MgCd2AsClI2 in Pm / HSE06 (remark: doubtful) / direction-averaged hole mass mh (harmonic mean): 0.393 mₑ
SrAsH in P2_1/m, -0.8% isotropic strain within the (010) plane / PBEsol (remark: without LO-TO splitting) / highest Γ-point phonon frequency: 1861 1/cm